compound  system  theory  remark  result
Zn on Al's site near the interface of amorphous Al2O3 on amorphous In3GaZn2O8  0.3 Å into the amorphous Al2O3 from interface 1, at a site bonded to 4 O  HSE06 hybrid DFT  one site in one model; this method missed its lab check  0/-1 CTL referenced to the VBM of amorphous In3GaZn2O8 1.00 eV; thermodynamic transition level (0/-1), energy below the conduction band minimum of amorphous In3GaZn2O8 1.26 eV; 0/-1 CTL referenced to the VBM of amorphous Al2O3 0.84 eV; thermodynamic transition level (0/-1), energy below the conduction band minimum of amorphous Al2O3 4.60 eV
Ga_Hf near the a-HfO2/a-In3GaZn2O8 interface  a-HfO2 side, 1.9 Å from interface 1, site with 8 O nearest neighbors  r2SCAN meta-GGA  one site in one model; a metastable level in HSE06; the same calculation in HSE06 missed its lab check  0/-1 CTL referenced to the VBM of amorphous In3GaZn2O8 0.12 eV